Calculated properties

[r2SCAN on HSE06 geometries] zinc blende GaAs, W substitutional on Ga, charge +1, spin 1, about Td symmetry, nucleus: As with 4 Ga at 2.45 to 2.46 Å, 6.18 Å from the atom with the most spin, mean of 12 alike: quadrupole coupling eQVzz/h of ⁷⁵As = 11.9 MHz, net spin on the atom (in its Voronoi cell) = 0.003 electrons